compound  space group  case  method  remark  result
RuAl (CsCl structure) Σ3 (111)[1$\bar{1}$0] STGB containing Sn substituted for Ru  -  solute concentration per unit boundary area: 1.62 nm⁻²  r2SCAN + Landauer transport  this method missed its lab check on pure metals' clean boundaries; the solute hardly binds there; the solute's site lies off the boundary plane; may not be converged  specific resistance added to the clean boundary's 0.23 fΩ m²; specific resistance 1.74 fΩ m²; mean electron reflection probability 70.7 %; Landauer conductance per area 0.4069 ×10¹⁵ S/m²
CdMg$_3$Te$_4$  P$\bar{4}$3m  Al$_{\mathrm{i}}$, alloy with an ordered atomic arrangement  HSE  a lower state may be missing; a further charge may be stable; this method missed its lab check  highest stable charge 3 e; lowest stable charge -1 e
zero-bias junction of FE Hf$_{0.5}$Zr$_{0.5}$O$_2$(001) (Pca2_1) with Ti-terminated TiC(111) on both sides  -  8 cation planes thick, ordered alloy, rock-salt TiC strained to fit the film, abrupt single-domain model, polarization counted from cubic fluorite, polarized from bottom to top, with one O moved from the film's outermost layer into the electrode at the bottom interface, one per 79 Å², neutral cell  PBEsol on r2SCAN+rVV10 geometries  the same calculation in r2SCAN+rVV10 missed its lab check; an electrode reconstructed; the defect may be spread over several sites; the film became distorted at an interface  energy to move that O into the electrode 1.00 eV
AlFe  Pm$\bar{3}$m  (211) cleavage, both surfaces Fe–Al terminated, initial interplanar distance 1.16 Å at the cleavage plane  r²SCAN  not checked against measurements; a lower, probably false magnetic state was set aside  rigid work of separation (both faces together, unrelaxed) 6.15 J/m²; peak traction (in rigid separation) 38.5 GPa; opening at the peak traction 0.6 Å; rigid work of separation per broken bond 0.47 eV
a-InGaZnO (In:Ga:Zn = 5:1:6)  -  Zn atom (bonded to 5 O; 3.38 Å from the defect) at interstitial H (charge -1; as H on metal; nearest metals Zn at 1.6 Å, In at 2.0 Å, In at 3.3 Å, In at 3.3 Å and Zn at 3.4 Å)  HSE06 on r2SCAN geometries  such values missed their lab check; a learned potential made the glass; usually not the lowest form at this charge  quadrupole coupling C_Q of ⁶⁷Zn -4.9 MHz
Cu self-diffusion along the coincidence interface of Cu(111) with Ti-terminated TiN(111)  -  4:3 heterointerface supercell, azimuthal angle 30°, misfit strain of -2.4% and -2.4% accommodated in TiN  GGA-PBEsol  the same calculation in r2SCAN missed its lab check; an idealized interface  migration barrier of the Cu vacancy (along [-101]) 0.38 eV; migration barrier of the Cu vacancy (along [1-21]) 0.38 eV; migration barrier of the Cu self-interstitial (along [-101]) 0.04 eV; migration barrier of the Cu self-interstitial (along [1-21]) 0.04 eV
sphalerite-type CdTe  -  Mg$_{\mathrm{i}}$, chemical potentials referenced to the elemental phases  HSE  a lower state may be missing; not checked against measurements  formation energy with Fermi level in mid gap -0.18 eV; most stable charge with Fermi level in mid gap 2 e; formation energy with Fermi level at valence band top (charge +2) -1.75 eV
bare MgO(100)  -  I atom (bonded to Si, and to Mg of the surface; one of 2 alike) of intact adsorbed SiH2I2, coverage 0.71 per nm²  HSE06 ΔSCF on r2SCAN+rVV10 geometries  not checked against measurements  core-level I 3d5/2 binding-energy shift (relative to I bonded to Si in gaseous SiH2I2) -2.82 eV
Cl_i defect in amorphous In-Ga oxide, cation ratio In:Ga = 1:2  -  site where the -1 charge state is a chloride anion, Cl coordinated to one Ga at 2.45 Å and two In at 2.84 and 2.99 Å, E$_F$ at the conduction band edge, with respect to 1/2 Cl$_2$  HSE  a learned potential made the glass; not checked against measurements; one site in one model; includes a lasting rearrangement of the glass  formation energy (charge -1) -0.64 eV
bare Ni(111) surface  -  ordered monolayer of the thiol C8H18S (R-SH → RS* + ½ H2, R = octyl), packing density 5.5 molecules/nm², 2 per supercell  r2SCAN+rVV10 on rev-vdW-DF2 geometries  not checked against measurements  reaction energy per molecule (from the uncoated surface and the gas, negative if favourable) -2.43 eV; work function of the uncoated surface 5.02 eV
amorphous Ga-Zn oxide (Ga:Zn = 1:5)  -  O atom (bonded to 1 Ga and 2 Zn; 3.67 Å from the defect) at interstitial H (charge -1; as H on metal; nearest metals Zn at 1.7 Å, Ga at 1.8 Å, Zn at 2.2 Å, Zn at 3.0 Å and Zn at 3.1 Å)  HSE06 on r2SCAN geometries  such values missed their lab check; a learned potential made the glass; usually not the lowest form at this charge  quadrupole coupling C_Q of ¹⁷O 3.18 MHz
monoclinic HfO2  P21/c  La on Hf's site next to Nb on Hf's site, in its lowest form at each charge  r²SCAN  not checked against measurements  relaxation volume (charge +1, Fermi level at the valence band top) 10.3 Å³; relaxation volume (charge +1, Fermi level at the conduction band bottom) 11.2 Å³
amorphous indium gallium oxide with an atomic In:Ga ratio of 1:5  -  O atom (bonded to 2 In and 2 Ga; 2.89 Å from the defect) at an O vacancy holding one H (charge +1; as H on metal; the missing O was bonded to 1 In and 2 Ga; nearest metals Ga at 1.7 Å, In at 2.1 Å, Ga at 2.3 Å, Ga at 3.2 Å and Ga at 3.4 Å)  r²SCAN  such values missed their lab check; a learned potential made the glass  quadrupole coupling C_Q of ¹⁷O -3.16 MHz; field-gradient asymmetry η 0.26
breakdown of CCHCHCHCC already adsorbed on rhodium (100) into CCHCHCHC* and adsorbed C  -  -  r2SCAN+rVV10//rev-vdW-DF2  not checked against measurements  reaction energy (each species adsorbed separately) -0.82 eV
reaction AlCpI2* → AlCpI* + I* on Al/Ir-terminated IrAl(110)  -  -  harmonic transition-state theory on r2SCAN+rVV10//rev-vdW-DF2  the same calculation in rev-vdW-DF2 missed its lab check on barriers; an adsorbate's ring lies on the surface, and has nearly left its metal; no saddle was found on the path  log10 of the forward rate constant in s⁻¹ (200 °C) 10.1; log10 of the forward rate constant in s⁻¹ (300 °C) 10.8; log10 of the forward rate constant in s⁻¹ (400 °C) 11.2; log10 of the backward rate constant in s⁻¹ (300 °C, per site at unit coverages) 6.0
TS1 for OH⁻-induced cleavage of the Si-Si bond of the Si cluster model SiH(SiH$_3$)$_2$-SiH$_3$ in water  -  2 further explicit waters, etchant at 1 mol/L, associative path; at this point: Si-O forms  B3LYP-D4/C-PCM  -  Si-Si distance (bond to the leaving group) 2.338 Å; magnitude of the imaginary frequency 100 cm-1; Si-O distance (forming bond) 2.235 Å; angle between the forming bond and the bond to the leaving group 82 degrees